Ca2Rh in No. 140, v_Ca^0 defect, 24-atom cell
functional: DFT (PBEsol)
mean density of states in a window of roughly ±0.4 eV centred on EF: 0.626 states/eV per atom

Al in No. 139, substitutional vanadium atom, 1 in 36
functional: DFT (r2SCAN)
mean density of states in a window of roughly ±0.4 eV centred on EF: 0.398 states/eV per atom

SrCaInN in No. 63, Mg_Ca defect, 1 in 8
functional: r2SCAN+SOC
mean density of states in a window of roughly ±0.4 eV centred on EF: 0.270 states/eV per atom

Hf3ZrFe4Cu2 in P1
functional: hybrid DFT (HSE06)
mean density of states in a window of roughly ±0.4 eV centred on EF: 0.492 states/eV per atom